Calculated properties

Within DD-r2SCAN, the sulfur-vacancy pair (S_O–V_O) in wurtzite zinc oxide (spin magnetic moments of 0 and 1 μB in charge states +2 and +1, respectively, metastable in charge state +1) (remark: one charge is never the lowest (negative U); from an extrapolated curve; such values missed their lab check) is found to have a relaxation energy (charge +1, from the geometry of charge +2) of 1.18 eV and a Huang Rhys factor (charge +1, from the geometry of charge +2) of 65. Al on Si's site next to interstitial H in β-Si3N4 (space group P63/m) (net spin 0 μB at charge 0 and 1 μB at charge -1, in a metastable form at charge 0) was studied in HISS (remark: a lower electronic state was found; one charge is never the lowest (negative U); from an extrapolated curve; such values missed their lab check), where its relaxation energy (charge -1, from the geometry of charge 0) equals 2.69 eV.